First-principles data

Within r2SCAN+D3(BJ), monoclinic TaWMoS6 [Cm] is found to have a density of states within about 0.2 eV of the Fermi energy of 0.279 states/eV per atom.
The (100) surface of tetragonal LaSi2NbO8 [I-4m2] (7.0 Å thick) was studied in PBE0@PBE, where its calculated smallest valence-to-conduction band gap at the same k-point equals 5.272 eV.
The (010) surface of ZrTi2N3 [Immm] (4.4 Å film) was studied in PET-OMAD-S (machine-learned potential), where its surface energy per unit area equals 1.3 J m⁻².
Within GGA-PBEsol, a 2D sheet of Sb4Te5Se (remark: doubtful) is found to have a valence band maximum below the vacuum level of 5.0 eV.
A 2D sheet of AlGaCl6 was studied in PBE0@PBE, where its calculated largest spacing between adjacent energy levels near the Fermi level equals 6.255 eV and its calculated highest occupied to lowest unoccupied eigenvalue gap equals 6.255 eV.
monoclinic ScGa3In2N6 [Pm] was studied in GGA-PBEsol, where its effective mass of electrons equals 0.26 mₑ.
The (0001) surface of hexagonal ZnAg3 [P63/mmc] (9.3 Å thick) was studied in GGA-PBEsol (remark: doubtful), where its density of states within about 0.2 eV of the Fermi energy equals 0.306 states/eV per atom.
Within GGA-PBEsol, a W-on-Ta substitution in LiNbO3-type lithium metatantalate (substitution level 1/8) (remark: doubtful) is found to have a total spin magnetic moment of the cell of 0.333 μ_B and a maximum site-projected spin moment of 0.180 μ_B.
La3AgSiS7 [P63] was studied in PET-MAD-S 1.6+D3(BJ) (machine-learned potential), where its ΔH_f equals -2.0 eV per atom.
Within PW91, monoclinic HfTi2Nb3C3N3 [Cm] (remark: doubtful: it includes the strain energy of another functional's geometry) is found to have a HfTi2Nb3N6–HfTi2Nb3C6 mixing energy (C2/m endmembers as reference) of -56.15 meV atom⁻¹.
Within PET-OMat-S (machine-learned potential), the (100) surface of tetragonal IrPd2NiGe2 [P4/nmm] (7.4 Å thick) is found to have a surface energy per unit area of 1.3 J m⁻².
SnHf2GeO8 [P2] was studied in r2SCAN+rVV10, where its effective mass of electrons equals 0.47 mₑ.
Within GGA-PBEsol, the (100) surface of tetragonal CeAgSb2 [P4/nmm] (4.4 Å thick) (remark: doubtful) is found to have an electron spin polarization in an energy window around E_F of 81.41 %.
The (001) surface of rock-salt caesium chloride [Fm-3m] (10.3 Å thick) was studied in GGA-PBEsol, where its surface energy per unit area equals 0.1 J m⁻².
Neutral H in an interstitial position in cubic ScAl3N4 [Pm-3m] (32-atom supercell) was studied in r2SCAN meta-GGA, where its maximum change in position of a host atom equals 0.220 angstrom.
Within GGA-PBE, a Sb-on-Te substitution (site 1 of 3) in monoclinic Sn4Ge2Se3Te3 [Pm] (substitution level 1/6) (remark: doubtful: it includes the strain energy of another functional's geometry) is found to have a ΔE_sub of 0.7 eV.